DFT results

| Formula | Symmetry | Case | Functional | Remark | Energy relative to the P-4m2 order [meV/atom] |
|---|---|---|---|---|---|
| GaAlSb₂ | R3m | - | optB88-vdW | doubtful: it includes the strain energy of another functional's geometry | -1.226 |
| InGaSb₂ | F-43m | - | HSE | doubtful: it includes the strain energy of another functional's geometry | 8.035 |
| Sc₂Ru₃Cu₃C₂ | P4mm | - | GGA-PBE | doubtful | -15.86 |
| SnSi₃Ge₄ | I-42m | - | GFN1-xTB (tight binding) | - | -20.24 |
| AlGaAs2 | Ima2 | - | DFT-LDA | doubtful: it includes the strain energy of another functional's geometry | -0.603 |
| CuPt-ordered Ga2PAs | R3m | - | DFT-LDA | - | 1.520 |
| HgCdTe₂ | R3m | - | Stillinger-Weber (force field) | - | 0.011 |
| Mg2SSe | Ima2 | - | HSE | doubtful: it includes the strain energy of another functional's geometry | 1.204 |
| Al₂PAs | R3m | - | PET-OMAD-S (machine-learned potential) | - | 1.521 |
| Zr₃Ti₃In₂C₂ | P4mm | - | LAK | doubtful: it includes the strain energy of another functional's geometry | 5.504 |
| AlGaPAs | C2 | - | PET-OMat-S (machine-learned potential) | - | -0.021 |
| Hg₄S₃Te | P-4m2 | Pmm2 order | Stillinger-Weber (force field) | - | 0.000 |
| InGa₃Sb₄ | P-4m2 | Pmm2 order | PET-OMat-S (machine-learned potential) | - | 0.000 |
| InAlP₂ | F-43m | - | GGA-PBE | - | 14.75 |
| Zn₂SSe | R3m | - | PET-MAD-S 1.6 (machine-learned potential) | - | 2.640 |
| Zr₃HfO₈ | I-42m | - | GGA-PBE | doubtful: it includes the strain energy of another functional's geometry | -0.727 |
| lithium tetraiodoaluminate | I4₁md | - | r²SCAN | doubtful: it includes the strain energy of another functional's geometry | -198.2 |
| RbYCdN₂ | Pm | - | DFT-LDA | doubtful: it includes the strain energy of another functional's geometry | 71.21 |
| Mg₂Co₃Ni₃C₂ | P4mm | - | r²SCAN | doubtful: it includes the strain energy of another functional's geometry | -8.230 |
| Cs₂Sn₂Cl₃Br₃ | P4mm | - | PW91 | doubtful: it includes the strain energy of another functional's geometry | -1.367 |
| ZrHf₃O₈ | C2/m | - | GGA-PBE | - | 0.325 |
| Al₂AsSb | R3m | - | MACE-MPA-0 (machine-learned potential) | - | 0.807 |
| CdZnS2 | P-4m2 | P222 order | Stillinger-Weber (force field) | - | 0.000 |
| GaAlP₂ | F-43m | - | GGA-PBEsol | - | -0.782 |